Simulation summary

[PBEsol] Ag2HgSnS4 (I-42m), [001] axis strained uniaxially by +1%: lowest ω_opt(Γ) (< 0 if imaginary) = 27.70 cm^-1
[HISS+SOC] Ta3In (P4/mmm): theoretical band gap = 0.00 eV
[HSE06] Co2Al2Si (P-3m1): volume per atom = 12.5 Å³ per atom
[GLLB-SC] HfZr2S3Se3 (P3m1): average electron effective mass = 0.66 m₀
[r2SCAN] gallium antimonide, +2.4% shear deformation between [001] and [110]: lowest ω_opt(Γ) (< 0 if imaginary) = 220.0 cm^-1, mean phonon thermal conductivity κph at a temperature of 300 K = 36.81 W/(m K), average κL at 300 K (isotopically pure) = 37.75 W/(m K); vs expt.: unstrained GaSb (zincblende, F-43m): thermal conductivity 33 W/(m K) (298 K)
[LDA] ScSeF (C2/m): volume per atom = 17.0 Å³ per atom
[LDA] barium aluminum niobate (Fm-3m), under 1.5 GPa pressure: theoretical band gap = 2.99 eV
[r²SCAN+D3(BJ)-ATM] KSrRhH6 (F-43m), under biaxial strain of +2% in the (110) plane: strain-induced change in total energy = 2.241 meV/atom, average in-plane stress (σxx + σyy)/2 (tensile > 0) = 1.391 GPa
[DSH] chalcopyrite-type CuPN2, +2.4% uniaxial deformation along [001], cell otherwise fixed: theoretical smallest valence-to-conduction band gap at the same k-point = 4.561 eV
[HSE06] calcite-type zinc carbonate, under 1.5 GPa pressure: theoretical smallest valence-to-conduction band gap at the same k-point = 6.848 eV
[r²SCAN+SOC] Ti2Ge5C7 (R3m): directionally averaged hole effective mass (harmonic mean) = 0.521 m₀
[r2SCAN] Ba2ZnGe (R3m): ρ_calc = 4.479 g/cm^3, nearest-neighbor distance averaged over all atoms = 3.010 Å, a-axis length = 4.419 Å, c lattice constant = 27.14 Å, mean distance between the zinc site and the 3 closest atoms = 2.551 Å